| compound | space group | case | functional | remark | substitutional energy [eV] |
|---|---|---|---|---|---|
| Sn3S2Se4 | P3m1 | Hf substituting for Sn (site 3 of 3), 1 in 12 | DFT-PBE | doubtful: it includes the strain energy of another functional's geometry | -2.82 |
| tetragonal WGeSi | I4mm | aluminum replacing silicon, 1 out of 9 | PET-MAD-S 1.6 (machine-learned potential) | - | -0.25 |
| Ga3AlAs3Sb | Amm2 | Hg substituting for Al, 1 in 4 | DFT (LDA) | doubtful: it includes the strain energy of another functional's geometry | 1.35 |
| GaAl2N3 | P3m1 | Sn substituting for Ga, 1 in 4 | RPBE | doubtful: it includes the strain energy of another functional's geometry | 3.68 |
| rhombohedral InAlN$_2$ (indium aluminum nitride) | R3m | tin replacing indium, 1 out of 7 | MACE-MPA-0 (machine-learned potential) | - | -0.37 |
| trigonal In$_4$TeSe$_2$S | P3m1 | arsenic replacing selenium (site 2 of 2), 1 out of 8 | PBE+D3(BJ) | - | 1.54 |
| trigonal In$_6$Ga$_6$TeS$_2$Se$_9$ | P31m | antimony replacing selenium (site 1 of 4), 1 out of 9 | PBE+D3(BJ) | - | 2.07 |
| clausthalite (lead selenide) | - | chlorine replacing selenium, 1 out of 16 | DFT-PBEsol | - | -0.28 |
| rhombohedral Al$_3$GaO$_6$ (aluminum gallium oxide) | R3 | mercury replacing gallium, 1 out of 4 | revPBE | doubtful: it includes the strain energy of another functional's geometry | 5.82 |
| ZrTiSi4 | Amm2 | Sb substituting for Si (site 4 of 4), 1 in 20 | DFT (LDA) | doubtful: it includes the strain energy of another functional's geometry | 1.22 |
| monoclinic YSc$_3$AlN$_5$ (yttrium scandium aluminum nitride) | Cm | carbon replacing nitrogen (next to 4 Sc and 2 Y), 1 out of 15 | DFT-r2SCAN | - | 4.34 |
| rhombohedral CaSnF$_6$ (calcium tin fluoride) | R-3 | indium replacing tin, 1 out of 4 | SevenNet-l3i5 (machine-learned potential) | - | 2.39 |